Computed values

Q: What does RPA, on RPBE's structures give for the (130) surface of RhScZn (space group Cmcm, no. 63)?
A: The H adsorption energy (RPA) is -0.52 eV.

Task: estimate the RPA, on RPBE's structures result for the (001) surface of MoNZr (space group P4/nmm, no. 129) (sites: 1).
Answer: H adsorption energy (RPA) 0.61 eV